DFT results

With DFT (PBEsol), we obtain for a sheet of WMo3S8 (+4.5% uniaxial strain along a shortest lattice vector, other dimensions held) an ionization energy of 5.8 eV.

Calculations on a sheet of BiAs3Se3Te3 (on the lattice of BiSb3Se3Te3) with rSCAN (remark: doubtful) yield an ionization energy of 5.7 eV.